First-principles data

At the PBE+D3(BJ) level, Pt1 Te4 V1 (C2/m, no. 12) (uniaxial strain ε = -1.5% along [001]) shows a density of states within about 0.2 eV of the Fermi energy of 0.566 states/eV per atom, a spin polarization near the Fermi level of 44.92 %, a largest atomic spin magnetic moment of 1.451 μB, a strain energy per atom of 0.985 meV per atom and a stress along the uniaxial loading direction (positive for tension) of -0.791 GPa.
At the PBEsol level, B2 In1 Sb3 (P3m1, no. 156) (under 1.5 GPa) shows a density of states within about 0.2 eV of the Fermi energy of 0.354 states/eV per atom.
According to SCAN, Fe6 Ni1 Pt1 (P4/mmm, no. 123) (uniaxial strain ε = -1.5% along [110]) has a density of states within about 0.2 eV of the Fermi energy of 0.641 states/eV per atom, a spin polarization near the Fermi level of -63.99 % and a largest atomic spin magnetic moment of 2.943 μB.
According to PBE+D3(BJ), Ge3 Sn1 (R3m, no. 160) ((11-20) plane strained biaxially by -1%) has a density of states within about 0.2 eV of the Fermi energy of 0.063 states/eV per atom, a strain energy per atom of 1.882 meV per atom and a ⟨σ∥⟩ (tension positive) of -1.183 GPa.
At the r2SCAN+D4 level, In2 N1 P1 (P3m1, no. 156) shows a density of states within about 0.2 eV of the Fermi energy of 0.100 states/eV per atom.
According to r2SCAN, C1 Ge2 Si1 (P-4m2, no. 115) (+2% (100) biaxial strain, out-of-plane dimension fixed) has a density of states within about 0.2 eV of the Fermi energy of 0.052 states/eV per atom, a strain energy per atom of 11.01 meV per atom and a ⟨σ∥⟩ (tension positive) of 5.251 GPa.
According to r2SCAN, merenskyite (PdTe2) (in the NiTe2 lattice) has a density of states within about 0.2 eV of the Fermi energy of 0.460 states/eV per atom.
According to optB88-vdW, C1 Hf1 Si1 Sn1 (P3m1, no. 156) has a density of states within about 0.2 eV of the Fermi energy of 0.375 states/eV per atom.
According to LAK, Ge1 Li2 Mo1 S6 (R-3, no. 148) has a density of states within about 0.2 eV of the Fermi energy of 0.118 states/eV per atom.
According to r2SCAN, Mo1 N2 W1 (Pmm2, no. 25) has a density of states within about 0.2 eV of the Fermi energy of 0.520 states/eV per atom and a mean carrier speed at the Fermi energy of 5.532 10⁵ m/s.
At the PBEsol level, Al3 Pt2 (P-3m1, no. 164) (under 8 GPa) shows a density of states within about 0.2 eV of the Fermi energy of 0.171 states/eV per atom.
According to LDA, Ag1 Co1 Zr2 (Amm2, no. 38) (-1.5% (010) biaxial strain, out-of-plane dimension fixed) has a density of states within about 0.2 eV of the Fermi energy of 0.858 states/eV per atom and a mean carrier speed at the Fermi energy of 2.220 10⁵ m/s.